Compound	Symmetry	System	Theory	Remark	Result
removal of one chlorine atom from an isolated ZrH3Cl molecule to leave ZrH3	-	-	CCSD(T)//ωB97X-D3(BJ)	not checked against measurements	bond dissociation energy at 0 K 5.30 eV
reaction Ru(PhEt)(chd)* → Ru(cyclo[CH2CHCHCHCHCH])(PhEt)* + H* on Ru(0001) precovered with 7.5 O per nm²	-	1.59 nm² cell, PhEt: ethylbenzene, chd: 1,3-cyclohexadiene	RPBE//rev-vdW-DF2	any barrier to entering the layer is left out; the top lies below the separated reactants or products	transition-state energy referenced to the vapour-phase reactant 0.70 eV
gas-phase reaction RuCp(allyl)(CO) → RuCp(CO) + allyl	-	-	a collision-limit estimate on PBE0-D3(BJ)	not checked against measurements	log10 k_∞ (s⁻¹), upper bound, 200 °C -17.7; log10 k_∞ (s⁻¹), upper bound, 300 °C -11.0; log10 k_∞ (s⁻¹), upper bound, 400 °C -6.3
Si nitride Si-N bond cleavage by HF + H3O⁺ (Si(OH)3-NH2 cluster, water as solvent)	-	3 extra explicit H2O, [preassociated etchant] = 1 M, associative mechanism	B3LYP-D4/C-PCM	this method missed its lab check; ωB97M-V's Si-N barriers are far below those from measured etch rates	increase in Gibbs energy at 25 °C across the pair of points setting the barrier in ωB97M-V 20.6 kJ mol⁻¹
4H-SiC	P63mc	H interstitial neighboring the H interstitial (H_{i}–H_{i}), energetically preferred configuration in each charge state	HSE06	the pair may not be bound; not checked against measurements	(2+/0) defect level above the top of the valence band 0.79 eV; pressure coefficient of the (+2/0) transition level relative to the valence band maximum -6 meV/GPa; pressure coefficient of E_C − ε(+2/0) 8 meV/GPa
Nb	Im-3m	free-standing 2.35 nm thick (110) film, 10 atomic layers, 300 K, current along [1-1-1]	PBEsol on rescaled r2SCAN geometries	not checked against measurements	ballistic electrical conductance per unit transverse length 44.9 G₀/nm; Sharvin conductance per unit area 1.50 ×10¹⁵ S/m²; conductance per unit cross section relative to bulk in the ballistic limit 0.781; conductivity relative to bulk at the same constant relaxation time 0.646
the fcc Rh(111) / Al-terminated θ-CuAl2(110) junction	-	listed from the bottom up, matched at 3:1 surface cells, strained by up to 2.6%, close-packed rows parallel	LDA + Landauer transport	the same calculation in r2SCAN missed its lab check on sharp joins of pure metals; an idealized interface; its magnetic state is unsure	areal resistance 1.56 fΩ m²; mean reflection coefficient for electrons arriving from the bottom Rh layer 80.1 %; mean reflection probability, electrons incident from upper CuAl2 53.7 %; conductance per area from the Landauer formula 0.4274 ×10¹⁵ S/m²
AlI2(a) → AlI(a) + I(a) on NiAl(110)-Al/Ni	-	-	rev-vdW-DF2	this method puts whole depositions too far uphill	reaction energy with each species adsorbed separately -0.11 eV
AuAl	P21/m	lattice parameter β = 92 deg	RPBE + defect scattering theory	not checked against measurements; this defect holds the excess only below a site fraction of about 8e-03 at 400 °C	Δρ_0 per at.% excess gold, dilute limit, compensated by Al vacancies at the 2e Al site whose nearest neighbor is Au at 2.59 Å 22.4 μΩ cm
Cu2O(100) with bridging OH at an areal density of 5.6/nm², standing in for copper's native oxide	-	reaction [C4H9O3P]H* + MoCl5 → [C4H9O3P]MoCl4* + HCl at a full inhibitor layer of butylphosphonic acid (bound by BuPO3H2 + OH* → PC4H10O3* + H2O; 5.6 per nm²), less one molecule per cell,, 1.43 nm² supercell	r2SCAN+rVV10	not checked against measurements; the reference layer relaxed to a lower form	ΔE_rxn (separated reactants → separated products) 0.71 eV
amorphous InGaZnO4	-	O vacancy (charge +1; the missing O was bonded to 3 In and 1 Ga; nearest metals In at 2.0 Å, In at 2.1 Å, In at 2.4 Å, Ga at 2.4 Å and Ga at 2.9 Å)	r2SCAN	not checked against measurements; a learned potential made the glass; this form is never the stable one in HSE06	In, Ga and H hyperfine-induced ESR width (SD of the full spectrum about its centre) 450.9 mT; root-mean-square width of the entire electron spin resonance spectrum arising from indium, gallium and hydrogen hyperfine interactions (neglecting the nucleus that broadens it most) 41.1 mT; spin-density participation ratio normalised to a cell of about 170 atoms 0.041
SiO2	-	recoiling O atom, α-quartz type, PKA coordinated by 2 Si, 180-atom supercell, 0 K, recoil direction [0.45 0.55 -1 -0.62], 48° from the direction to a bonded neighbor, impact parameter 0.6 Å with the O atom 4.5 Å ahead, PKA energy 22.6 eV, single trajectory	r2SCAN molecular dynamics	-	E_kin of the PKA at 27.67 fs 4.19 eV; E_kin of the PKA at 42.5 fs 1.96 eV; E_kin of the PKA at 63.74 fs 0.76 eV; E_kin of the PKA at 94.48 fs 0.76 eV; E_kin of the PKA at 140.4 fs 0.45 eV; E_kin of the PKA at 210.45 fs 0.01 eV
a free-standing (111) film of 5 cation layers cut from polar orthorhombic (Pca21) Hf0.5Zr0.5O2	-	polar axis c, Hf and Zr in alternate planes, with 4 × (O added as a peroxide) on each face per 45 Å² cell	r2SCAN+rVV10	not checked against measurements	mean bond length of peroxide O bound to 3 cations (at the polarization's negative face) 2.16 Å; mean Bader charge of peroxide O bound to 3 cations (at the polarization's negative face) -0.76 e
beta-LiAl	Fd-3m	r2SCAN-optimized geometry	r2SCAN + Boltzmann transport with a constant mean free path	not checked against measurements	transverse ordinary magnetoresistance Δρ/ρ_0 (three-axis mean, B × mean free path = 100 T·nm) 4.2 %; transverse ordinary magnetoresistance Δρ/ρ_0 (three-axis mean, B × mean free path = 1000 T·nm) 140 %; orbital LMR at B × MFP = 100 T nm (mean of three axes) 2.0 %; orbital LMR at B × MFP = 1000 T nm (mean of three axes) 42 %
Si0.5Ge0.5(100), with OH on each dimer's Si and H on its Ge, on alternate sides of the row, after replacing 1.6 OH per nm² by F	-	1.23 nm² surface cell	HSE06//r2SCAN+rVV10	one random arrangement of the alloy; r2SCAN+rVV10 missed its lab check on level shifts	valence band maximum of the slab's upper half relative to vacuum -5.43 eV; conduction band minimum of the slab's upper half relative to vacuum -3.71 eV
InGaZnO4 (R3m) with Al on 4% of the Zn sites (4.9×10²⁰ cm⁻³)	-	crystal with Ga and Zn in separate layers, periodic array of neutral dopants, at the undoped r2SCAN lattice, no spin-orbit coupling	r2SCAN	the same calculation in HSE06 missed its lab check	optical bandgap increase with E_F raised rigidly in the undoped host bands to give the same electron count 0.794 eV; optical effective mass for the same electron doping modeled by a rigid Fermi-level shift in the undoped host 0.354 m_0; unscreened intraband plasma energy ħω_p of the dopant-free host with the Fermi level rigidly shifted to the same electron density 1.38 eV
Fe-substituted m-phase HfO2 (P21/c) with a Fe cation fraction of 6.25% and a compensating O-vacancy fraction of 1.56%	-	relaxed lattice parameters and positions (zero stress), one Hf30Fe2O63 SQS, no configurational averaging	PBEsol	-	average clamped static dielectric constant 18.8; lowest principal clamped static permittivity ε^S 16.0; intermediate principal static κ at fixed strain 19.5; largest principal static relative permittivity ε^S 21.0
SiCN model cluster Si(NH2)3-NHCH3 at the third transition state of its silicon–nitrogen bond cleavage by H3PO4 in aqueous medium	-	3 further explicit waters, etchant at 1 mol/L, associative path; at this point: Si-O forms	ωB97M-V/SMD//B3LYP-D4	-	WBI of the Si–N bond to the leaving group 0.49; IAO atomic charge at the Si centre 1.72 e; IAO charge q(N) of the leaving atom -0.61 e; Wiberg bond order (WBO) of the forming silicon–oxygen bond 0.17
gas-phase reaction RhCp(CO)(py) → RhCp(py) + CO	-	py: pyridine	a collision-limit estimate on r2SCAN-D4//PBE0-D3(BJ)	not checked against measurements	log10 k_∞ (s⁻¹), upper bound, 200 °C -1.0; log10 k_∞ (s⁻¹), upper bound, 300 °C 2.2; log10 k_∞ (s⁻¹), upper bound, 400 °C 4.4
wurtzite AlN with Ca on 12.5% of the cation sites and Sn on 12.5% of the cation sites	-	stress-free, one quasi-random Al36Ca6Sn6N48 cell, single domain	LDA	not checked against measurements	33 component of the piezoelectric stress tensor e 1.64 C/m²; 31 component of the piezoelectric stress tensor e -0.67 C/m²; 15 component of the piezoelectric stress tensor e -0.40 C/m²; effective thin-film piezoelectric coefficient e31,f -1.33 C/m²
the reaction NbCp(CO)4* → Nb(CO)4* + (Cp)* on Si-terminated NbSi2(10-12)	-	-	optB88-vdW//rev-vdW-DF2	the same calculation in rev-vdW-DF2 missed its lab check; the barrier may be far too high, as the path may not begin at the reactant's lowest pose	activation barrier relative to the adsorbed reactant 1.06 eV; transition-state energy referenced to the vapour-phase reactant -0.44 eV
freestanding (010)-oriented monoclinic HfO2 (P21/c) thin film with a thickness of 6 cation layers	-	HCl coverage of 1 per 26 Å² on each side	r2SCAN+rVV10	not checked against measurements	average M–OH bond length for surface OH coordinated to 2 cations 2.12 Å; ⟨q_Bader⟩ of μ_2-OH at the surface -0.67 e
a-InGaZnO (In:Ga:Zn = 2:1:1)	-	O atom (bonded to 1 In, 1 Ga and 1 Zn; 4.00 Å from the defect) at interstitial H (charge -1; as a hydroxyl; nearest metals Zn at 2.4 Å, Zn at 2.5 Å, In at 2.6 Å, In at 2.8 Å and In at 3.0 Å)	r2SCAN	such values missed their lab check; a learned potential made the glass; metals trap two of the electrons, and in HSE06 such forms are almost never as stable as charge +1	¹⁷O NMR quadrupolar coupling parameter C_Q 4.73 MHz; asymmetry parameter η of the electric field gradient tensor 0.58
the reaction CH3C(CH2)CH3* → CH3C(CH2)CH2* + H* on Si-terminated Mo3Si(110)	-	-	optB88-vdW//rev-vdW-DF2	the same calculation in rev-vdW-DF2 missed its lab check	activation barrier relative to the adsorbed reactant 0.60 eV; transition-state energy referenced to the vapour-phase reactant -0.05 eV